Rb$_2$PtS$_2$ [Immm, #71], (010) surface, terminated by S over Rb$_2$Pt, from the bulk band edges by HSE => CBM depth below vacuum 2.72 eV
Ti$_2$Pd$_2$InBi [I-42d, #122], (211) surface, terminated by TiIn over Pd and TiIn, from the bulk band edges by r²SCAN => CBM depth below vacuum 3.88 eV
θ-Al2O3 [C2/m], (001) surface, ending in O over Al, from the bulk band edges by HSE => CBM depth below vacuum 2.62 eV [measured: Al2O3 (phase not stated): electron affinity = 1.35 eV]
BiMnVO$_5$ [P-1, #2], (010) surface, terminated by O over V, from the bulk band edges by r2SCAN+U => CBM depth below vacuum 4.89 eV